Simulation summary

When the (010) surface plane of TiSi (titanium monosilicide) [Cmmm] (10.3 Å slab) is calculated with DFT (PBEsol), the vacuum work function is 3.7 eV.
We ran DFT (PBEsol) on a neutral Al monovacancy (site 1 of 6) in Al<sub>6</sub>P<sub>5</sub>As [P3m1] (calculated in a cell of 48 atoms) (remark: doubtful: the moment doesn't fit the electron count, so bands are partly filled on this k-mesh) and found that its net magnetic moment of the simulation cell (spin only) is 1.203 μ_B and its max. atomic spin moment m<sub>s</sub> is 0.220 μ_B.
We ran PET-OMat-S+D3(BJ) (machine-learned potential) on a sheet of ZrPI [P3m1] (1L) and found that its formation enthalpy is -0.8 eV/atom.
We ran DFT (PBEsol) on Zn substituting for In (6-fold site) in cubic AgIn<sub>5</sub>S<sub>8</sub> (10% Zn doping) and found that its unit-cell parameter a is 10.74 Å, its mean distance between the dopant and its 6 nearest neighbours is 2.519 Å and its relative change in volume per atom is -1.942 %.
We ran DFT (PBE) on cubic zirconium(IV) oxide and found that its unit-cell parameter a is 5.118 Å, its density ρ is 6.105 g/cm³, its nearest-neighbor distance averaged over all atoms is 2.216 Å and its mean interatomic distance between zirconium and its 8 nearest neighbouring atoms is 2.216 Å. In experiments on ZrO2 (Fm-3m), a = 5.08 Å (fluorite) and the density is 5.89 g/cm³ (cubic, single crystal).
We ran r2SCAN+rVV10 on the (001) surface plane of Ti<sub>2</sub>VN<sub>3</sub> [I4/mmm] (18.8 Å slab) and found that its D(E) averaged from about 0.2 eV below to about 0.2 eV above E<sub>F</sub> is 0.512 states/eV per atom.
We ran DFT (PBEsol) on ordered Sn<sub>0.25</sub>Si<sub>0.25</sub>Ge<sub>0.5</sub> [P3m1] and found that its unit-cell parameter a is 4.128 Å and its c is 20.23 Å.
We ran DFT-LDA on PbSi<sub>4</sub>CGe<sub>4</sub> [Imm2] (remark: doubtful) and found that its D(E) averaged from about 0.4 eV below to about 0.4 eV above E<sub>F</sub> is 0.143 states/eV per atom.
When IrPt [R-3m] is calculated with optB88-vdW, the D(E) averaged from about 0.4 eV below to about 0.4 eV above E<sub>F</sub> is 1.258 states/eV per atom.
We ran vdW-DF2 on the (100) surface plane of matlockite-type SrFCl [P4/nmm] (10.4 Å slab) and found that its EA is 1.3 eV.
When AuIn [Pm] is calculated with PET-MAD-S 1.6 (machine-learned potential), the volume is 22 Å3/atom.
We ran HSE06 hybrid DFT on ordered Hf<sub>0.5</sub>Zr<sub>0.5</sub>O<sub>2</sub> [I4<sub>1</sub>/a] (remark: doubtful: it includes the strain energy of another functional's geometry) and found that its excess enthalpy over a mechanical mixture of P42/nmc ZrO<sub>2</sub> and P42/nmc HfO<sub>2</sub> is 0.736 meV/atom.